## B$_6$PBi$_3$Sb$_2$ (P3m1), uniaxially strained by +2.4% along [1$\bar{1}$00], zero transverse strain
HSEsol results
calculated E$_g$ (direct): 0.216 eV